Simulation summary

crystal, functional, remark, enthalpy change of the reaction at 298 K [eV]
Mo(CH2CHCHCH2)3(g) + 12 HCOOH(g) → Mo(s) + 24 CO(g) + 21 H2(g), ωB97M(2) with measured sublimation enthalpies, the same calculation in ωB97M-V missed its lab check, 16.52